Simulation summary

Q: What does r2SCAN+rVV10 give for Lu-doped anatase TiO₂ with 1 Lu on the Ti sublattice and 1 H at interstitial sites per 8 f.u. (lowest-energy configuration found, relaxed to zero stress, space group Cm) (remark: not checked against measurements)?
A: The lattice constant along the shortest axis is 3.783 Å, the median cell edge length is 3.812 Å, the maximum cell edge length, max(a, b, c) is 9.890 Å, the unit-cell volume per formula unit (V/Z) is 35.65 Å³ and the largest displacement magnitude u_max from ideal positions is 0.67 Å.

Task: estimate the CCSD(T)//ωB97X-D3(BJ) result for the gas-phase dissociation Si(nBu)Cl2 → SiCl2 + nBu (remark: not checked against measurements).
Answer: bond dissociation energy at 0 K 1.91 eV

Task: estimate the optB88-vdW//r2SCAN+rVV10 result for the reaction MoCp2H2 → C10H11Mo* + H* (by C-H scission; MoCp2H2 = bis(cyclopentadienyl)dihydridomolybdenum) on Pt(111) (clean surface) (cell footprint 1.07 nm²) (remark: r2SCAN+rVV10 missed its lab check on barriers; its electronic state is in doubt; the adsorbed molecule has a nearly broken bond).
Answer: activation barrier from the adsorbed state 0.66 eV

Task: estimate the transition-state theory on rev-vdW-DF2//r2SCAN+rVV10 result for the reaction N-H* + HfCp(OMe)3 → N-Hf(C5H5)(OMe)2* + MeOH (HfCp(OMe)3 = (cyclopentadienyl)trimethoxohafnium) at a full inhibitor layer of acetylacetone (enol) (bound by Hacac + NH2* → C5H7O2* + NH3; 3.4 per nm²) on non-crystalline Si₃N₄ with 4.3 surface NH₂ and 4.3 surface NH per square nanometer (cell footprint 1.16 nm², gas pressure set to 10 Pa) (remark: not checked against measurements; from a constrained structure, not a true saddle; its edge-sharing tetrahedra may be unusually reactive; one patch of a glass that a learned potential made; the slab has a lower form; with estimated vibrations).
Answer: log10 of the surface reaction rate constant relative to the adsorbed state, k in s⁻¹, T = 250 °C -35.8

Q: What does LAK on r2SCAN geometries give for an O atom (bonded to 3 In and 1 Ga at 2.09 to 2.27 Å) in In-Ga-Zn oxide (amorphous, 4:1:1 metal atomic ratio) (defect-free, melt-quenched sample 2) (remark: such values missed their lab check; a learned potential made the glass)?
A: The ¹⁷O quadrupolar coupling constant C_Q is -3.44 MHz.

Task: estimate the LDA on r2SCAN+rVV10 geometries result for a wurtzite-type Al₀.₆₇Sc₀.₃₃N(0001) capacitor with Ti-terminated TiN(111) electrodes at zero bias (8 cation planes thick, ordered alloy with zigzag chains of the rarer cation, rock-salt TiN strained to fit the film, abrupt single-domain model, with 2/3 N added for each outermost cation at its top interface, polarized toward the top interface) (remark: not checked against measurements; the electrode is strained by up to 5.6%).
Answer: Ez in the film (+z along the out-of-plane polarization) 5.7 MV/cm

Q: What does r2SCAN+rVV10 give for SiH3(NMe2) adsorbed on bare InP(110) (coverage 0.68 per nm², intact) (remark: this method missed its lab check)?
A: The adsorption energy (negative if bound) is -1.06 eV.

Task: estimate the HSE06-D3(BJ)//r2SCAN+rVV10 result for the reaction 2 As (top layer) → As2(g) + a dimer vacancy (desorption of a group V dimer) at the two atoms of one dimer (bare As and bare As) on clean InAs(001)-c(4×4)β surface (middle dimer of the dimer group, 1.48 nm² slab cell) (remark: not checked against measurements; for the first to leave a perfect terrace; no saddle was found).
Answer: forward reaction barrier, Ea,fwd 4.20 eV

Q: What does TASK give for an unsaturated bond on Si coordinated by three O atoms close to where nitrided SiO₂ meets the Si(110) surface (z = 6.1 Å into amorphous SiO₂, with z = 0 at interface 1) (remark: one site in one model; shallow levels aren't counted)?
A: The equilibrium charge state for any Fermi level position in the Si gap is 0.00 e.

Task: estimate the r2SCAN-D4//ωB97X-D3(BJ) result for the EI fragmentation WF₅(NCO) + e⁻ → [NCO]⁺ + WF₅ + 2e⁻ (gas phase) (remark: not checked against measurements).
Answer: Eth (thermochemical, 0 K) 15.79 eV

Q: What does transition-state theory on rev-vdW-DF2//r2SCAN+rVV10 give for the reaction MoO2Cl* + H2 → MoHOCl(OH)* on amorphous MoO3 with 4.1 OH per nm² (a model of molybdenum's native oxide), carrying the product of O-H* + MoO2Cl2 → O-MoO2Cl* + HCl (cell footprint 1.46 nm², gas pressure set to 10 Pa) (remark: not checked against measurements; one patch of a glass that a learned potential made; the precursor's own reaction is doubtful; the product can fall back, so it assumes a further step that takes 1 s)?
A: The log10(r_net / s⁻¹) per site at 150 °C, competing reactions neglected is -15.4, the log10(r_net / s⁻¹) per site at 250 °C, competing reactions neglected is -14.2, the log10(r_net / s⁻¹) per site at 350 °C, competing reactions neglected is -13.6 and the log10(r_net / s⁻¹) per site at 450 °C, competing reactions neglected is -13.2.

Q: What does HISS give for a peroxide center from intrinsic hole trapping (q = +2) in low-density amorphous InGaZnO₄ at 5.24 g/cc (located within a few Å of an O atom contributing to the VBM, whose bonds were originally 1.88 Å to Ga, 1.94 Å to Zn and 2.01 Å to In) (remark: a learned potential made the glass; not checked against measurements, and a related check on crystals missed; one site in one model)?
A: The (2+/0) CTL below the CBM is 2.32 eV and the (2+/0) CTL above the VBM is 0.97 eV.

Task: estimate the harmonic transition-state theory on RPBE//rev-vdW-DF2 result for the reaction RuCl4* + H* → RuCl3* + HCl* on Ru(0001) (remark: probably too high; only an estimate, as no saddle converged).
Answer: log10 of the forward rate constant in s⁻¹ at 200 °C, per site at unit coverages -2.1, log10 of the forward rate constant in s⁻¹ at 300 °C, per site at unit coverages 1.2 and log10 of the forward rate constant in s⁻¹ at 400 °C, per site at unit coverages 3.5

Task: estimate the optB88-vdW//rev-vdW-DF2 result for the reaction Ni(iPr-dad)2(g) + 6 Al(CH3)2Cl(g) → NiAl3(s) + 3 Al(CH3)Cl2(g) + 6 CH3CCH(g) + 3/2 C2H2(g) + 4 HCN(g) + 14 H2(g) (iPr-dad: 1,4-diisopropyl-1,4-diazabutadiene) (remark: this method missed its lab check, putting depositions too far uphill).
Answer: electronic contribution to the reaction energy 25.60 eV, reaction free energy ΔG(T = 200 °C, pi = 1 bar for each gas) 8.36 eV, reaction free energy ΔG(T = 300 °C, pi = 1 bar for each gas) 5.48 eV and reaction free energy ΔG(T = 400 °C, pi = 1 bar for each gas) 2.57 eV

Task: estimate the optB88-vdW//PBE0-D3(BJ) result for the gas-phase reaction PhEt → cyclo[C(CH2)CHCHCHCHCH] + CH3 (PhEt: ethylbenzene).
Answer: reaction enthalpy at 298 K 305.6 kJ mol⁻¹

Task: estimate the RPBE//rev-vdW-DF2 result for the formation of SiCl₂* and an adsorbed chlorine atom from SiCl₃* on silicon-terminated C49-type TiSi₂(021) (Miller indices for a < c < b).
Answer: activation energy from the adsorbed reactant 0.42 eV

Q: What does PBEsol give for the band of the O-H stretch of OH bonded to Si (one mode per cell) at the reacting site after the step O-HfCl3* + H2O → O-HfCl2(OH)* + HCl (earlier: HfCl4 binds at O-H and loses Cl as HCl) on low-cristobalite SiO₂(101) (single-silanol coverage: 4.9 nm⁻²) (cell covering 1.6 square nanometres) (remark: the product may have lower forms)?
A: The average length of the bonds undergoing the stretching vibration is 0.975 Å.

Q: What does LDA give for a (001) superlattice of rutile TiO2 and ZrO2 (2 and 2 cation planes in turn, stress-free, space group I-4, the ideal rutile cell's axes a ≤ b) (remark: the same calculation in PBEsol on the r2SCAN+rVV10 structure missed its lab check)?
A: The optical dielectric constant ε_opt (E ∥ a) is 6.05, the ε∞ along b is 6.05 and the cc component of the high-frequency dielectric tensor ε∞ is 6.81.

Task: estimate the scalar-relativistic r2SCAN result for a single gas-phase pair of neutral He and F atoms (lowest electronic state found, unrestricted calculation).
Answer: number of excess majority-spin electrons at a distance of 0.25 Å 1, number of excess majority-spin electrons at a distance of 0.3 Å 1, number of excess majority-spin electrons at a distance of 0.35 Å 1, number of excess majority-spin electrons at a distance of 0.4 Å 1, number of excess majority-spin electrons at a distance of 0.45 Å 1 and number of excess majority-spin electrons at a distance of 0.5 Å 1

Task: estimate the HSE06 on r2SCAN geometries result for an O atom (bonded to 2 In and 2 Ga; 3.48 Å from the defect) at interstitial H (charge +1; as a hydroxyl; nearest metals Ga at 2.4 Å, In at 2.4 Å, Ga at 2.6 Å, Ga at 2.6 Å and In at 2.8 Å) in amorphous In-Ga oxide (In:Ga = 2:1) (remark: such values missed their lab check; a learned potential made the glass; includes a lasting rearrangement of the glass).
Answer: ¹⁷O quadrupolar coupling constant C_Q 2.38 MHz

Task: estimate the r2SCAN result for a nitrogen interstitial defect adjacent to substitutional antimony (Nᵢ–Sb_Si) in elemental silicon (charge +1, Cs symmetry, local vibrational mode: the 2nd highest of 2).
Answer: harm. freq. 802 cm⁻¹, harmonic vibrational frequency (64-site supercell, single k-point) 781 cm⁻¹ and ν̃_harm (¹⁴N → ¹⁵N at the defect's N) 782 cm⁻¹

Q: What does LC-ωPBE-D3(BJ)/SMD//B3LYP-D4 give for the aqueous cleavage of the Si-N bond of Si(OH)2-NH in the ring Si(OH)2NH(SiH2NH)3 (a cluster model of silicon nitride) by HF2⁻ (3 further explicit waters, etchant at 1 mol/L, associative path) (remark: this method missed its lab check; in ωB97M-V/SMD it lies below a neighboring minimum, so is no barrier from that side)?
A: The ΔG(TS3, Si–N cleavage) vs. separated reactants at 25 °C is 22.9 kJ mol⁻¹.

Task: estimate the r2SCAN+rVV10//rev-vdW-DF2 result for the CH₃ adsorbate on the Al termination of θ-CuAl₂(001) with an existing oxygen adlayer of 10.9 atoms nm⁻² (1.46 nm² of surface per periodic cell) (remark: the same calculation in rev-vdW-DF2 missed its lab check on clean surfaces; the surface itself rearranges; an adsorbed state may be short-lived; the layer has a lower arrangement that the search missed; may include a further rebuilding of the surface).
Answer: adsorption energy E_ads (negative = bound) -2.80 eV and coverage-induced change in adsorption energy from the clean surface (positive if weaker) -0.70 eV

Task: estimate the r2SCAN result for interstitial B in monoclinic HfO2 [P21/c] (net spin 1 μB at charge -2 and 0 μB at charge -3, in a metastable form at charge -2) (remark: one charge is never the lowest (negative U); this method missed its lab check).
Answer: (2-/3-) CTL above the VBM 3.75 eV and (2-/3-) CTL below the CBM 0.84 eV

Task: estimate the DD-r2SCAN result for a nitrogen vacancy adjacent to a tin-on-gallium substitution (V_N–Sn_Ga) in gallium mononitride (total magnetic moment 0 μB for q = +2 and 1 μB for q = +1) (remark: from an extrapolated curve; such barriers missed their lab check, and real ones can be far lower).
Answer: classical electron trapping barrier from configuration-coordinate potential energy curves, defect charge +2 before capture 0.06 eV

Task: estimate the ωB97M-V//PBE0-D3(BJ) result for the gas-phase reaction Rh(EtCp)(chd) → Rh(EtCp) + chd (chd: 1,3-cyclohexadiene) (remark: not checked against measurements; unsure, as CCSD(T) disagrees).
Answer: reaction enthalpy at 298 K 311.8 kJ mol⁻¹

Task: estimate the a collision-limit estimate on ωB97M-V//PBE0-D3(BJ) result for the gas-phase reaction [ZnCl(OiPr)]2 → 2 ZnCl(OiPr) (remark: not checked against measurements).
Answer: log10 of the upper-bound first-order rate constant (s⁻¹) in the high-pressure limit at 200 °C -2.2, log10 of the upper-bound first-order rate constant (s⁻¹) in the high-pressure limit at 300 °C 1.6 and log10 of the upper-bound first-order rate constant (s⁻¹) in the high-pressure limit at 400 °C 4.2

Task: estimate the PBE0-D3(BJ) result for gaseous SbMe2(SH).
Answer: permanent dipole moment 1.74 D, E(HOMO) -6.89 eV, calculated HOMO-LUMO energy gap 6.02 eV, vibrational zero-point energy 214.2 kJ mol⁻¹, standard molar entropy S°_m(298 K) 373 J/(mol K) and wavenumber of the strongest IR-active mode in the harmonic approximation 527 cm⁻¹

Q: What does transition-state theory on ωB97M-V//r2SCAN+rVV10 give for the reaction O-Mg(C5H5)* + H2O → O-Mg(OH)* + CpH (co-reactant's ligand exchange; following O-H* + MgCp2 → O-Mg(C5H5)* + CpH; the grafted Mg is bonded to one O and two OH of the surface) on hydroxylated MgO(111), with 13.1 bridging OH per nm² (0.91 nm² cell) (remark: r2SCAN+rVV10 missed its lab check on barriers; a lower path may exist; the products lie above the transition state)?
A: The log₁₀ of the rate of crossing the barrier from the gas, per free site, in s⁻¹, at p = 1 Torr and T = 100 °C is -2.8, the log₁₀ of the rate of crossing the barrier from the gas, per free site, in s⁻¹, at p = 1 Torr and T = 200 °C is -1.7, the log₁₀ of the rate of crossing the barrier from the gas, per free site, in s⁻¹, at p = 1 Torr and T = 300 °C is -0.9, the log₁₀ of the rate of crossing the barrier from the gas, per free site, in s⁻¹, at p = 1 Torr and T = 400 °C is -0.4, the log10[k(100 °C)/s⁻¹], starting from the adsorbed state is -0.5 and the log10[k(200 °C)/s⁻¹], starting from the adsorbed state is 2.4.

Q: What does PBE0-D3(BJ)//ωB97X-D3(BJ) give for the EI fragmentation SnCl(OH) + e⁻ → [OH]⁺ + SnCl + 2e⁻ (gas phase) (remark: not checked against measurements)?
A: The Eth (thermochemical, 0 K) is 16.84 eV.

Q: What does HSE06 ΔSCF give for a Hf atom (bonded to 5 O at 1.97 to 2.21 Å and 1 Sb at 3.34 Å; bonded to the added Sb; 2.4 Å into the amorphous HfO2 from the interface) at a Si dangling bond (backed by three Si) with Sb in place of the Si (charge 0; 0.3 Å into the Si from the interface) in a stack of HfO2 on Si(001) (remark: atoms' shifts narrowly missed their lab check; one small model of the interface; the frozen core made Hf's shifts 21% too large in test molecules)?
A: The core-level shift (CLS) of Hf 4f from its mean binding energy inside the pristine (defect-free) amorphous HfO₂ is 0.06 eV.

Q: What does r2SCAN+rVV10 give for PhSH adsorbed on W(110), with half a layer of O in threefold hollows (2×1) (undissociated, 0.88 molecules/nm²)?
A: The adsorption-induced deformation energy of the surface is 0.18 eV, the adsorbate distortion energy is 0.03 eV, the ΔE_int of the deformed adsorbate and slab is -1.54 eV and the nonlocal dispersion contribution to the adsorption energy is -0.62 eV.